Computed values

Compound	Symmetry	Method	V/N [Å³/atom]
SrPrIO6	P-31c	r2SCAN	15.8
Sr3Y3ScS8	R-3m, No. 166	r2SCAN	24.8
NaVH3BP2O10	C2/c, No. 15	r²SCAN+U	9.8
SrCoGa5	P4/mmm	r2SCAN	18.4
Cs2AgZn2F7	I4/mmm, No. 139	r2SCAN	16.1
YRuGa4	P21/m, No. 11	r2SCAN	17.6
Cu2Zn8Ga	C2/m	r2SCAN	14.7
Ca2CoH5	I4mm	r2SCAN	10.7
Zr6Si2B	P-62m, No. 189	r2SCAN	18.7
CrTaMoO6	C2/c, No. 15	r²SCAN+U	11.0
HfRh3Ga2	P-3m1	r2SCAN	14.7
La8Co3Ir	Cm	r2SCAN	33.6
BaCaSe2	P63/mmc, No. 194	r²SCAN+rVV10	30.4
KMgNiCl6	C2	r²SCAN+U+rVV10	25.4
Y4Rh7Ga6	Im-3m, No. 229	r2SCAN	17.3
CaY4Au5	P4/mmm	r2SCAN	23.2
GdNiSb	F-43m, No. 216	r2SCAN	21.6
Rb3Pb2Br2Cl5	I4/mmm, No. 139	r²SCAN+rVV10	36.5
LiTlCdTe2	C2/m, No. 12	r²SCAN+rVV10	30.6
LiNiGeO4	Imma, No. 74	r²SCAN+U	9.6
Fe3Rh4Cu	R-3m, No. 166	r2SCAN	13.2
Sc2MnIn	P4/mmm, No. 123	r2SCAN	20.9
Cs2NiAuBr6	I4/mmm, No. 139	r²SCAN+U+rVV10	30.6
BaSrHfZrO6	P21, No. 4	r2SCAN	14.3